Computed values

When the reaction OH* + HexSH → C6H13S* + H2O (HexSH = hexanethiol) on amorphous HfO2 with 6.7 OH per nm² (1.19 nm² cell) is calculated with HSE06-D3(BJ)//r2SCAN+rVV10 (remark: r2SCAN+rVV10 missed its lab check on barriers; a higher saddle may lie on the way; an approximate top, which may be no true saddle; one patch of a glass that a learned potential made), the activation barrier from the adsorbed state is 0.41 eV and the TS energy relative to separated reactants is -1.04 eV.
When an O atom (bonded to 2 Si at 1.62 to 1.67 Å with an angle of 119°; 1.4 Å from the defect's centre; 1.3 Å into the Si from the interface) at a regular Si-Si bond with added H and NH2 (charge 0; 0.4 Å into the Si from the interface) in a stack of SiO$_{2}$/Si(001) stack (structure 2) is calculated with r2SCAN ΔSCF on HSE06 geometries (remark: atoms' shifts narrowly missed their lab check; one small model of the interface), the ΔE$_{B}$(O 1s) relative to the same atom in the defect-free system is -0.20 eV.
We ran LAK on r2SCAN geometries on Sb-doped Si$_{3}$Ge (P-4m2, 0.694% of Si sites substituted, 2.5×10²⁰ cm⁻³) (ordered alloy, periodic array of neutral dopants, site beside 2 Si and 2 Ge, at the undoped r2SCAN lattice, site symmetry mm2, no spin-orbit coupling) (remark: the same calculation in HSE06 missed its lab check; another form is close in energy, and other methods may prefer it) and found that its optical effective mass for the same electron doping modeled by a rigid Fermi-level shift in the undoped host is 0.450 m0 and its bare plasma energy for the same number of electrons in the rigid bands of the undoped host is 0.877 eV.
When the CH$_{3}$CH(CH$_{3}$)NC(CH$_{3}$)NC(CH$_{3}$)CH$_{3}$ adsorbate on the Al/Ni-terminated NiAl(110) facet is calculated with r2SCAN+rVV10//rev-vdW-DF2 (remark: the same calculation in rev-vdW-DF2 missed its lab check on binding energies), the harmonic free energy of adsorption at 10 Pa and 200 °C is -0.30 eV, the harmonic free energy of adsorption at 10 Pa and 300 °C is 0.04 eV and the harmonic free energy of adsorption at 10 Pa and 400 °C is 0.38 eV.
We ran BEEF-vdW on rescaled rev-vdW-DF2 geometries on the Al-terminated RuAl(100) slab with Si substituted at one Al site 5.8 Å below the surface (remark: the same calculation in rev-vdW-DF2 missed its lab check on pure metals) and found that its energy to replace one aluminum atom with silicon using the elemental solids as reservoirs is -0.33 eV.
We ran ωB97M-V//r2SCAN+rVV10 on H$_{2}$O(ads) on bare β-phase Si$_{3}$N$_{4}$(10$\bar{1}$0) (coverage 0.76 × 10¹⁴ cm⁻², molecular state) (remark: not checked against measurements) and found that its E$_{slab}$+ads − E$_{slab}$ − E$_{ads}$,free is -1.51 eV.
We ran transition-state theory on r2SCAN+rVV10 with PBEsol's prefactor on Rh/Rh(111), single adatom at an A-type step with alternating Rh and W edge atoms (remark: this method missed its lab check on barriers; the slab's magnetism may be an artefact; the added element's arrangement is assumed; the prefactor is assumed, and may be tenfold off) and found that its rate constant k(25 °C) per path for descent of the step by the exchange mechanism is 8.8e+06 s⁻¹, its rate constant k(100 °C) per path for descent of the step by the exchange mechanism is 1.1e+08 s⁻¹, its rate constant k(250 °C) per path for descent of the step by the exchange mechanism is 1.9e+09 s⁻¹ and its rate constant k(400 °C) per path for descent of the step by the exchange mechanism is 9.2e+09 s⁻¹.
When a defect pair of an oxygen interstitial and a fluorine interstitial (O$_\text{i}$–F$_\text{i}$) in elemental silicon-I (charge 0, spin 1/2, about Cs symmetry, nucleus: Si with 4 Si at 2.34 to 2.36 Å, 5.39 Å from the atom with the most spin, mean of 2 alike) is calculated with hybrid DFT (HSE06) (remark: this charge is never the stable one; the isotropic part lacks core polarization), the weakest principal silicon-29 hyperfine coupling is -50.5 MHz, the intermediate-magnitude principal value of the ²⁹Si hyperfine tensor is -50.6 MHz and the ²⁹Si A-tensor eigenvalue of greatest magnitude is -60.1 MHz.
We ran transition-state theory on r2SCAN+rVV10 on the reaction [C7H5O]* + HfCp(NMe2)3 → NMe2* + [C7H5O]Hf(C5H5)(NMe2)2* (HfCp(NMe2)3 = (cyclopentadienyl)tris(dimethylamido)hafnium) at a full inhibitor layer of benzaldehyde (bound by benzaldehyde → C7H5O* + ½ H2; 2.5 per nm²), less one molecule per cell, on bare Ru(0001) (1.57 nm² cell, gas at 10 Pa) (remark: not checked against measurements; an unconfirmed saddle; the product can fall back, so it assumes a further step that takes 1 s; with estimated vibrations) and found that its log10 of the net turnover frequency in s⁻¹ at 150 °C, neglecting competing reactions is -6.4, its log10 of the net turnover frequency in s⁻¹ at 250 °C, neglecting competing reactions is -6.6 and its log10 of the net turnover frequency in s⁻¹ at 350 °C, neglecting competing reactions is -7.9.
We ran HSE06//r2SCAN+rVV10 on a single Rh adatom on clean α-Al$_{2}$O$_{3}$(0001) (remark: the same calculation in r2SCAN+rVV10 missed its lab check on barriers) and found that its lowest-barrier direction's hop activation energy is 0.318 eV.
When I* + Si$_{2}$H$_{6}$* → HI* + SiH$_{3}$SiH$_{2}$* on Si-terminated TaSi$_{2}$(10$\bar{1}$2) is calculated with harmonic transition-state theory on RPBE//rev-vdW-DF2, the log10(k$_{rev}$/s⁻¹) at 300 °C, per site at unit coverages is 10.9.
When fluorine interstitial defect in amorphous In-Ga-Zn oxide of metal composition In:Ga:Zn = 1:3:2 (fluoride site at q = -1, bond lengths F–Zn 2.07 and 2.24 Å, F–Ga 2.09 Å, E$_{F}$ at the CBM, referenced to ½F$_{2}$) is calculated with DFT (r2SCAN) (remark: a learned potential made the glass; not checked against measurements; one site in one model), the formation energy at charge -1 is -3.47 eV.
When the reaction cyclo[CH2CH2CH2CH2CH2CH2CH2CH]* → cyclo[CH2CH2CH2CH2CH2CH2CHCH]* + H* on Si-terminated PtSi(011) (axes b < a < c) is calculated with harmonic transition-state theory on r2SCAN+rVV10//rev-vdW-DF2 (remark: the same calculation in rev-vdW-DF2 missed its lab check on barriers), the log10 k$_{fwd}$ (s⁻¹) at 200 °C is 1.7, the log10 k$_{fwd}$ (s⁻¹) at 300 °C is 3.7, the log10 k$_{fwd}$ (s⁻¹) at 400 °C is 5.1 and the log10(k$_{rev}$/s⁻¹) at 300 °C, per site at unit coverages is 0.0.
We ran RPBE//rev-vdW-DF2 on adsorbed CHC on the Al/Co-terminated (110) surface of CoAl (slab area 0.91 × 10⁻¹⁴ cm² per cell) (remark: not checked against measurements; at best metastable in rev-vdW-DF2) and found that its mean formation energy per adsorbate at 9.9 per nm², against CH$_{4}$(g) and H$_{2}$(g) is 4.22 eV.
We ran DFT-PBEsol on polar orthorhombic (Pca21) HfO2 with Mg on 3.12% of the cation sites and compensating vacancies on 1.56% of the O sites ((111) film at -2% biaxial strain, one quasi-random Hf31MgO63 cell, uniform polarization reversal with oxygen crossing the cation planes, through Pbcm) (remark: the same calculation in r2SCAN+rVV10 missed its lab check; real films switch at far lower fields) and found that its intrinsic switching field from the maximum slope of the energy path, forward is 16.9 MV/cm and its intrinsic switching field from the maximum slope of the energy path, backward is 17.6 MV/cm.
When a cluster of 4 Ru atoms on the bare (010) surface of α-MoO$_{3}$ (lowest-energy structure found, unreacted with the surface) is calculated with rev-vdW-DF2 (remark: the same calculation in r2SCAN+rVV10 missed its lab check; an atom lies within the surface), the ΔE for detaching one adatom to infinite separation on the surface is 1.33 eV.
When wurtzite-type Ga$_{0.75}$Sc$_{0.25}$N with yttrium substituted on 8.33% of the cation sites (cell and ions relaxed to zero stress, one Ga$_{32}$Sc$_{12}$Y$_{4}$N$_{48}$ SQS cell, single ferroelectric domain) is calculated with DFT (r2SCAN) (remark: not checked against measurements), the second-order elastic constant C11 is 268 GPa, the second-order elastic constant C12 is 138 GPa, the second-order elastic constant C13 is 117 GPa, the second-order elastic constant C33 is 225 GPa and the second-order elastic constant C44 is 75 GPa.
We ran r2SCAN+rVV10 on a 180° domain wall on the (100) plane of Pca2_1 Hf$_{0.5}$Zr$_{0.5}$O$_{2}$ (with the tetragonal pattern reversed and the polar layers in register, cations ordered in planes that alternate along c, at -1% biaxial strain across the polar axis) (remark: not checked against measurements) and found that its change in polarisation across the wall, with O crossing the cation plane is 132.9 μC/cm2 and its normal expansion at the domain wall, δ$_{⊥}$ is -5 pm.
When MgO(100), initially unterminated, after 0.7 O/nm² were exchanged for 2 Cl each (periodic surface cell, 1.41 nm² in area) is calculated with HSE06//r2SCAN+rVV10, the vacuum level offset between the modified and unmodified surfaces (modified minus unmodified), referenced to the bulk-like region of the slab is 1.11 eV.
We ran PBE0-D3(BJ)/SMD//B3LYP-D4 on HCl attack on a GeH$_{2}$(SiH$_{3}$)-SiH$_{3}$ cluster representing SiGe with Ge–Si bond rupture in aqueous medium (adduct-free direct pathway, 1 M etchant as a preformed complex, 3 added explicit waters) (remark: this method missed its lab check) and found that its Gibbs free energy of the reactant complex relative to the separated reactants at 25 °C is 29.8 kJ mol⁻¹, its ΔG$_{TS}$ vs. isolated reactants (Ge–Cl formation + Ge–Si scission + H transfer, T = 25 °C) is 151.7 kJ mol⁻¹ and its G(product complex) − G(separated reactants) at 25 °C is 21.2 kJ mol⁻¹.
When H_i in a-In-Zn-O (In:Zn = 5:1) (number of atoms: 174, sample index: 4, Fermi level: CBM, reference: ½H$_{2}$) is calculated with DD-PBE0 (remark: a learned potential made the glass; the activation energy is too high, to judge by measurements), the formation plus migration energy for long-range diffusion, from the lowest-energy site, charge state +1 is 0.06 eV.
When the ligand transfer F* + Sn(acac)2 → acac* + SnF(acac), which hands acac to a top Zr atom (originally bonded to 5 F and 3 O) on m-ZrO$_{2}$($\bar{1}$11) fluorinated to 18.0 F per nm² (periodic surface cell, 1.33 nm² in area) is calculated with r2SCAN+rVV10 (remark: the saddle covers only part of the step; the starting site has a lower form; the surface is metastable, as it has a lower form), the ZPE correction to the activation energy from the adsorbed state is -0.01 eV and the ZPE correction to the transition-state energy (vs. separated reactants) is -0.01 eV.
When a vacancy of O next to a vacancy of O in HfZrO4 [Pc] (polar orthorhombic phase, Hf and Zr in alternate (001) planes, charge +1, spin 1/2, on the O site with 1 Hf and 2 Zr at a mean 2.11 Å and the O site with 2 Hf and 2 Zr at a mean 2.19 Å, about C1 symmetry, nucleus: Zr with 5 O at 2.03 to 2.29 Å, 3.93 Å from the atom with the most spin) is calculated with r2SCAN on HSE06 geometries (remark: the isotropic part lacks core polarization; in a test radical the isotropic part was over 25% off the all-electron value), the ⁹¹Zr anisotropic hyperfine coupling constant b (A∥ = a + 2b) is -9.67 MHz.
We ran PBEsol (partly with r2SCAN force constants) + T-matrix and Boltzmann transport on Bi on P's site in zinc-blende InP [F-43m] (neutral, 1e20 defects/cm³) (remark: the same calculation in r2SCAN missed its lab check) and found that its thermal conductivity (lattice part, 200 K) is 25.4 W/(m·K), its thermal conductivity (lattice part, 400 K) is 14.7 W/(m·K) and its thermal conductivity (lattice part, 600 K) is 10.1 W/(m·K).
When an In atom (bonded to 4 O; to 5 O without the defect; 2.17 Å from the defect) at an O vacancy (charge +2; the missing O was bonded to 1 In, 1 Ga and 1 Zn; nearest metals Zn at 1.9 Å, In at 2.2 Å, Ga at 2.5 Å, Ga at 3.2 Å and Ga at 3.3 Å) in low-density amorphous InGaZnO$_{4}$ (4.75 g/cm³) is calculated with DFT (r2SCAN) (remark: such values missed their lab check, which had only other elements; a learned potential made the glass), the indium-115 quadrupolar coupling C_Q is -209 MHz and the electric field gradient asymmetry parameter is 0.10.
When AlH(CH$_{3}$)Cl on Al-terminated Al$_{3}$Ti(110) is calculated with optB88-vdW//rev-vdW-DF2 (remark: the same calculation in rev-vdW-DF2 missed its lab check; some starts fell apart, so it may be short-lived), the chemisorption or physisorption energy (negative if bound) is -1.75 eV and the formation energy w.r.t. Al(s) + CH$_{4}$(g) + HCl(g) + H$_{2}$(g) is -1.99 eV.
We ran CCSD(T)//ωB97X-D3(BJ) on the gas-phase ion-pair formation e⁻ + NbI2 → NbI⁺ + I⁻ + e⁻ (remark: not checked against measurements) and found that its thermochemical threshold at 0 K is 7.62 eV.
When a single Sn atom adsorbed on W(110) (unreacted adsorbed state) is calculated with DFT-PBEsol (remark: the same calculation in r2SCAN+rVV10 missed its lab check; the program warned about an electronic state), the adsorption energy relative to the isolated gas-phase atom (positive = exothermic) is 4.73 eV.
We ran HSE06 at r2SCAN's lattice on Cl on C's site next to vanadium (V, which isn't a vacancy) on Si's site in 4H-SiC [P63mc] (4H polytype, charge -1, Cs symmetry) and found that its average distance between the defect Cl atom and 2 neighboring Si atoms is 2.208 angstrom.
When Sc2RuIn [P4/mmm] ((110) top surface, current along [1-10], single crystal with fully diffuse surfaces) is calculated with r2SCAN + a Boltzmann size-effect model (remark: not checked against measurements; its bulk resistivity comes from a calculation that missed its lab check), the film resistivity ρ at t = 5 nm, T = 295 K is 53.8 μΩ cm, the film resistivity ρ at t = 10 nm, T = 295 K is 36.3 μΩ cm and the film resistivity ρ at t = 20 nm, T = 295 K is 26.8 μΩ cm.
We ran HSE06 on r2SCAN geometries on a Zn atom (bonded to 5 O at 1.90 to 2.42 Å) in amorphous 5:1:3 indium-gallium-zinc oxide (defect-free, melt-quenched sample 4) (remark: such values missed their lab check; a learned potential made the glass) and found that its electric quadrupole interaction constant C_Q(⁶⁷Zn) is -27.0 MHz.
When indium at the gallium position (In$_\text{Ga}$) in zinc-blende gallium monoarsenide is calculated with DD-RSH-CAM, the only stable charge state is 0.00 e.